When orthorhombic SiSe2 in Ibam is calculated with rev-vdW-DF2, the electron band mass is 0.58 m0.
When Ca1 I3 Rb1 in #62 is calculated with revPBE, the electron band mass is 0.77 m0.
We ran PBEsol on YBi2O4Cl in P4/mmm (+0.75% uniaxial strain along [001]) and found that its electron band mass is 0.23 m0.
When Ge1 O8 Si2 Zr1 in #160 is calculated with PBE, the electron band mass is 0.65 m0.
When ScIn3Ga2P6 in Cm is calculated with PBEsol, the electron band mass is 0.12 m0.
We ran PBE on bixbyite scandium oxide (strained +2.25% in shear between [001] and [110]) and found that its electron band mass is 1.15 m0.
We ran mBJ on Cd1 Mg1 O4 Pb2 in #6 and found that its electron band mass is 0.65 m0.
We ran LDA on GaAl5P6 in Cm (-1.6% uniaxial strain along [010]) and found that its electron band mass is 0.33 m0.
We ran PBEsol on Al1 In2 N6 Sc3 in #12 (-2.4% biaxial strain parallel to (001)) and found that its electron band mass is 0.48 m0.
We ran PBEsol on O6 Pb2 Sn1 Ti1 in #225 (3 GPa) and found that its electron band mass is 0.28 m0.
When Mg1 O3 Zn2 in #156 is calculated with PBEsol+D3(BJ), the electron band mass is 0.24 m0.
When Hf1 O8 Sn2 Zr1 in #3 is calculated with LDA, the electron band mass is 0.40 m0.
When Li2 Nb1 O6 Ta1 in #148 (+3% biaxial strain parallel to (0001)) is calculated with PBE (remark: doubtful), the electron band mass is 0.60 m0.
We ran PBEsol on WO2Cl2 in Pmc21 (-3% uniaxial strain along [100], other dimensions held) (remark: doubtful) and found that its electron band mass is 0.65 m0.
We ran PBE on an isolated sheet of S8 Sn2 Ti1 Zr1 and found that its electron band mass is 1.04 m0.
We ran rSCAN on Al2 Ga3 In1 N6 in #156 and found that its electron band mass is 0.22 m0.